Computed values

When SnNiZr₂ (P2₁/m) is calculated with HSE06, the lowest optical phonon at the zone centre (negative if imaginary) is 60.69 cm⁻¹.

We ran PET-MAD-S 1.6 (machine-learned potential) on InSrBa (F4̄3m) and found that its volume is 48.9 Å³/atom.

We ran GLLB-SC on SrSiO₃ (Pm3̄m) (-1.6% uniaxial strain parallel to [110]) and found that its calculated band gap is 6.10 eV.

When BaMn2SbAs (I4mm) is calculated with PBEsol+DMFT (remark: not the ground state), the largest lasting moment of a d shell in the paramagnet is 2.844 μB and the largest instantaneous moment of a d shell is 3.183 μB.

We ran r²SCAN on Y₃In₂Sc₂N₇ (R3m) and found that its lowest optical phonon at the zone centre (negative if imaginary) is 61.20 cm⁻¹, its mean lattice thermal conductivity at 300 K is 8.277 W/(m K), its lattice thermal conductivity across the c axis at 300 K is 9.305 W/(m K) and its mean lattice thermal conductivity at 300 K with a single isotope of each element is 8.281 W/(m K).

We ran HSE06 on Al₂AsSb (P4̄m2) (-0.5% uniaxial strain parallel to [110]) and found that its volume is 25.9 Å³/atom.

We ran HSE12 on YRhSe (F-43m) (on the lattice of YRhTe) and found that its calculated band gap is 0.00 eV.

We ran HSE06 on Hf2CrN (Immm) (remark: doubtful: it relaxed to a cell whose proportions differ from the given one's by over 8%; without LO-TO splitting) and found that its highest zone-center phonon frequency is 704 cm-1.